DFT results

K2Ni3S4 [Fmmm] | DFT (r2SCAN) | formation energy relative to the convex hull: 0.0 meV per atom | crystal binding energy relative to isolated atoms: 3.92 eV atom⁻¹ | crystal density: 3.38 g/cm3
MgSc3Zr2N6 [C2/m] | DFT (r2SCAN) | unscreened Drude ħω_p: 4.06 eV | smallest eigenvalue of the unscreened plasma frequency tensor: 3.41 eV | lowest plasmon frequency: 1.55 eV | interband absorption edge: 2.46 eV | transparency bandwidth above the plasmon resonance: 0.91 eV | solar absorptance of an opaque sample: 60 %
Ca2HoUO6 [R3] | r2SCAN+U | site-projected moment m(U), neglecting 4f moments: 0.90 Bohr magnetons
SrSc2In3 [P4/mmm] | DFT (r2SCAN) | Sc NQCC (absolute value): 4.63 MHz | highest-frequency Sc NQR line: 0.993 MHz
K2ZrF6 [Cmcm] | DFT (r2SCAN) | Zr NQCC (absolute value): 35.2 MHz | highest-frequency Zr NQR line: 9.67 MHz
SrCaTi2Ge2O10 [P21] | r2SCAN + spin-orbit coupling | valence-band spin splitting: 2 meV | conduction-band spin splitting: 0.00 meV
MgNi3Ga2 [P6/mmm] | DFT (r2SCAN) | Ni NQCC (absolute value): 8.56 MHz | highest-frequency Ni NQR line: 4.82 MHz | electric field gradient V_zz at Ga: -11.0 ×10²¹ V/m² | electric field gradient asymmetry η at the gallium nucleus: 0.00 | Ga NQCC (absolute value): 45.4 MHz | highest-frequency Ga NQR line: 22.7 MHz
MnFeV4O12 [C2] | r2SCAN+U | m*_h,a: 19 m_e | b-axis hole mass m_h,b: 23 m_e | hole effective mass perpendicular to the ab plane: 37 m_e